DFT results

La2Pd6Al (R-3m, #166) / DFT-PBEsol / formation energy: -0.8 eV/atom
Ni6BSi2 (P31m, #157), Ga_Si center, 1 in 6 / PET-OMat-S (machine-learned potential) / substitution energy: 0.8 eV
CuFeSb (P4/nmm, #129), (100) surface, 5.8 Å film / DFT-HSE06 (remark: doubtful: it includes the strain energy of another functional's geometry) / surface energy: 1.0 J/m2
Pt2B (P63/mmc, #194), Au_Pt center, 1 in 16 / DFT-r2SCAN / density of states within about 0.4 eV of the Fermi level: 0.435 states/eV per atom